Simulation summary

Q: What does HSE06 give for a two-dimensional (2D) nanosheet of NpO$_2$F$_2$ (R-3m, rhombohedral) (1 layer thick)?
A: The electron affinity (EA) is 6.06 eV.